Within PET-OMat-S (machine-learned potential), MgSnFeF6 (C2) is found to have a shear modulus (Hill average) of 24.37 GPa, a Young's modulus (Hill average) of 64.06 GPa, a Poisson's ratio (Hill average) of 0.314, a longitudinal speed of sound in a polycrystal of 4.783 km/s, a transverse speed of sound in a polycrystal of 2.490 km/s and an elastic Debye temperature of 338.8 K.
Within SevenNet-0 (machine-learned potential), Au5 Cu4 (I4/mmm) is found to have a shear modulus (Hill average) of 19.60 GPa, a Young's modulus (Hill average) of 56.19 GPa, an elastic constant C11 of 159.3 GPa, an elastic constant C12 of 130.3 GPa, an elastic constant C13 of 134.6 GPa and an elastic constant C33 of 150.9 GPa.